Simulation summary

* CdKRbO₂ (#107), (110) surface plane, film 11.3 angstroms in thickness: hybrid DFT (HSE06) mean distance to the nearest neighbour 2.277 Å, distance between the film's outermost nuclei 8.809 Å, shortest distance between two atoms 1.970 Å
* Hg₃CdSe₂Te₂ (#160), (112̄0) surface plane, film 6.7 angstroms in thickness: DFT (r2SCAN) mean distance to the nearest neighbour 2.688 Å, distance between the film's outermost nuclei 5.118 Å, shortest distance between two atoms 2.600 Å
* LaAuInGa2 (Imm2), (100) surface, 6.5 Å film: DFT (r2SCAN) mean distance to the nearest neighbour 2.782 Å, distance between the film's outermost nuclei 4.931 Å, shortest distance between two atoms 2.514 Å
* Mo5Se9Te (Cm), sheet, 1 layer: r2SCAN+D3(BJ) mean distance to the nearest neighbour 2.538 Å, height between the outermost atoms 3.634 Å, lattice constant a 3.328 Å, lattice constant b 28.78 Å